formula & symmetry & system & method & remark & result \\
\hline
silicon & - & boron interstitial defect (B(i)), total magnetic moment 1 μB for q = 0 and 0 μB for q = -1 & DD-r2SCAN + one-dimensional multiphonon theory with HSE06 coupling & one charge is never the lowest (negative U); such values missed their lab check badly, and real capture can be far faster & direct multiphonon capture cross-section at 300 K (electron capture at charge 0) 1.5e-14 cm² \\
IGZO & P2/m & antimony incorporated on the gallium sublattice (Sb(Ga)), cation-ordered structure, total magnetic moment 0 μB for q = +2 and 1 μB for q = +1 & r2SCAN + one-dimensional multiphonon theory with HSE06 coupling & one charge is never the lowest (negative U); from an extrapolated curve; near or past the s-wave limit, so it only shows fast capture; such values missed their lab check badly, and real capture can be far faster & direct multiphonon capture cross-section at 300 K (electron capture at charge +2) 6.3e-14 cm² \\
gallium phosphide & - & ruthenium incorporated on the gallium sublattice (Ru(Ga)), total magnetic moment 1 μB for q = 0 and 2 μB for q = -1 & DD-r2SCAN + one-dimensional multiphonon theory with HSE06 coupling & the spin is unsure; from an extrapolated curve; other routes probably dominate; such values missed their lab check badly, and real capture can be far faster & direct multiphonon capture cross-section at 300 K (electron capture at charge 0) 2.3e-24 cm² \\
4H-silicon carbide & - & silver interstitial defect (Ag(i)), spin state with total moment 1 μB for defect charge 0 and 0 μB for defect charge -1, metastable form of the defect at charge -1 & DD-r2SCAN + one-dimensional multiphonon theory with HSE06 coupling & one charge is never the lowest (negative U); such values missed their lab check badly, and real capture can be far faster & direct multiphonon capture cross-section at 300 K (electron capture at charge 0) 3.9e-15 cm² \\
monoclinic ZrO2 & P21/c & W on Zr's site, net spin 0 μB at charge +2 and 1 μB at charge +1 & HISS + one-dimensional multiphonon theory with HSE06 coupling & other routes probably dominate; such values missed their lab check badly, and real capture can be far faster & direct multiphonon capture cross-section at 300 K (electron capture at charge +2) 5.3e-20 cm² \\
β-Si3N4 & P63/m & Sb on N's site, on the N site with 3 Si neighbours at a mean 1.74 Å, net spin 1 μB at charge -1 and 0 μB at charge -2, in a metastable form at charge -2 & r2SCAN + one-dimensional multiphonon theory with HSE06 coupling & it has rearranged away from the named sites; one charge is never the lowest (negative U); such values missed their lab check badly, and real capture can be far faster & direct multiphonon capture cross-section at 300 K (electron capture at charge -1) 4.5e-17 cm² \\
zinc-blende SiGe & F-43m & Y on Si's site, an ordered alloy, net spin 0 μB at charge +1 and 1 μB at charge 0 & HSE06 + one-dimensional multiphonon theory & one vibration describes it poorly; such values missed their lab check badly, and real capture can be far faster & direct multiphonon capture cross-section at 300 K (hole capture at charge 0) 8e-16 cm²; direct multiphonon capture cross-section at 150 K (hole capture at charge 0) 1.9e-16 cm²; direct multiphonon capture cross-section at 450 K (hole capture at charge 0) 1.1e-15 cm²; direct multiphonon capture coefficient at 300 K (hole capture at charge 0) 1.4e-08 cm³/s; activation energy of the capture cross-section near 300 K (hole capture at charge 0) 0.03 eV \\
α-alumina & R-3c & calcium incorporated on the aluminum sublattice (Ca(Al)), total magnetic moment 3 μB for q = +2 and 2 μB for q = +1 & DD-r2SCAN + one-dimensional multiphonon theory with HSE06 coupling & the spin is unsure; the carrier changes its orbital on the way; from an extrapolated curve; such values missed their lab check badly, and real capture can be far faster & direct multiphonon capture cross-section at 300 K (hole capture at charge +1) 2.6e-18 cm² \\
alpha-quartz silica & P3_221 & iridium interstitial defect (Ir(i)), spin state with total moment 2 μB for defect charge +1 and 1 μB for defect charge 0, metastable form of the defect at charge +1 & HSE06 + one-dimensional multiphonon theory & other routes probably dominate; depends on where the coupling is taken; such values missed their lab check badly, and real capture can be far faster & direct multiphonon capture cross-section at 300 K (electron capture at charge +1) 7.4e-20 cm²; direct multiphonon capture cross-section at 150 K (electron capture at charge +1) 7.8e-20 cm²; direct multiphonon capture cross-section at 450 K (electron capture at charge +1) 1.1e-19 cm²; direct multiphonon capture coefficient at 300 K (electron capture at charge +1) 1.2e-12 cm³/s; activation energy of the capture cross-section near 300 K (electron capture at charge +1) 0.01 eV \\
ferroelectric orthorhombic hafnium oxide & - & vacant hafnium site (Va(Hf)), spin state with total moment 0 μB for defect charge -2 and 1 μB for defect charge -3, metastable form of the defect at charge -2 & HISS + one-dimensional multiphonon theory with HSE06 coupling & a lower electronic state was found; one charge is never the lowest (negative U); the carrier changes its orbital on the way; one vibration describes it poorly; other routes probably dominate; such values missed their lab check badly, and real capture can be far faster & direct multiphonon capture cross-section at 300 K (hole capture at charge -3) 1.5e-18 cm² \\
gallium nitride & - & nickel interstitial defect (Ni(i)), total magnetic moment 1 μB for q = +1 and 0 μB for q = 0 & HISS + one-dimensional multiphonon theory with HSE06 coupling & from an extrapolated curve; other routes probably dominate; such values missed their lab check badly, and real capture can be far faster & direct multiphonon capture cross-section at 300 K (electron capture at charge +1) 2.3e-15 cm² \\
β-gallium oxide & - & copper incorporated on the gallium sublattice (Cu(Ga)), Ga site in a shell of 6 O, mean radius 2.00 Å, charge states 0 and -1 with net moments of 2 μB and 1 μB respectively & DD-r2SCAN + one-dimensional multiphonon theory with HSE06 coupling & from an extrapolated curve; depends on where the coupling is taken; such values missed their lab check badly, and real capture can be far faster & direct multiphonon capture cross-section at 300 K (electron capture at charge 0) 2e-22 cm² \\
Si2N2O & Cmc21 & Al on Si's site, net spin 2 μB at charge +1 and 1 μB at charge 0 & HISS + one-dimensional multiphonon theory with HSE06 coupling & near or past the s-wave limit, so it only shows fast capture; such values missed their lab check badly, and real capture can be far faster & direct multiphonon capture cross-section at 300 K (hole capture at charge 0) 4.5e-15 cm² \\
bixbyite indium oxide & Ia-3 & molybdenum incorporated on the indium sublattice (Mo(In)), In site surrounded by 6 O atoms averaging 2.19 Å away, m_tot(q = +2) = 1 μB, m_tot(q = +1) = 2 μB, q = +2 not in its ground-state configuration & r2SCAN + one-dimensional multiphonon theory with HSE06 coupling & from an extrapolated curve; other routes probably dominate; such values missed their lab check badly, and real capture can be far faster & direct multiphonon capture cross-section at 300 K (electron capture at charge +2) 3.6e-17 cm² \\
A-type lanthanum oxide & - & manganese incorporated on the lanthanum sublattice (Mn(La)), total magnetic moment 1 μB for q = +3 and 2 μB for q = +2 & DD-r2SCAN + one-dimensional multiphonon theory with HSE06 coupling & the spin is unsure; may be a broken-symmetry spin state; the host also self-traps holes; such values missed their lab check badly, and real capture can be far faster & direct multiphonon capture cross-section at 300 K (hole capture at charge +2) 2.8e-18 cm² \\
aluminum nitride & - & carbon interstitial defect (C(i)), spin state with total moment 1 μB for defect charge -1 and 0 μB for defect charge -2, metastable form of the defect at charge -1 & HSE06 + one-dimensional multiphonon theory & such values missed their lab check badly, and real capture can be far faster & direct multiphonon capture cross-section at 300 K (electron capture at charge -1) 8.7e-22 cm²; direct multiphonon capture cross-section at 150 K (electron capture at charge -1) 2e-22 cm²; direct multiphonon capture cross-section at 450 K (electron capture at charge -1) 1.7e-21 cm²; direct multiphonon capture coefficient at 300 K (electron capture at charge -1) 1.9e-14 cm³/s; activation energy of the capture cross-section near 300 K (electron capture at charge -1) 0.05 eV \\